Computed values

Within PBE0, Sr₂SiMnO₆ in P-3m1, #164 (remark: not the ground state) is found to have a total magnetic moment per atom of 0.30 μB/atom.

Within vdW-DF-cx, Bi₂FeAlO₆ in R3, #146 (biaxially strained by +2% in the (0001) plane) (remark: not the ground state) is found to have a total magnetic moment per atom of 0.50 μB/atom.